First-principles data

PBE+D3(BJ) run on trigonal In6Ga2Se5S3 (P3m1), uniaxial strain ε = +1.5% along [1-100] finished: lattice constant a = 3.948 Å, lattice constant c = 32.35 Å, density = 5.064 g/cm³, mean distance to the nearest neighbour = 2.572 Å, shortest distance from Ga to its first shell of neighbours = 2.522 Å, longest distance from Ga to its first shell of neighbours = 2.631 Å
LDA run on rhombohedral ScGaAlInO6 (R3) finished: lattice constant a = 5.114 Å, lattice constant c = 13.60 Å, density = 5.702 g/cm³, mean distance to the nearest neighbour = 1.945 Å, shortest distance from O to its first shell of neighbours = 1.899 Å, longest distance from O to its first shell of neighbours = 2.268 Å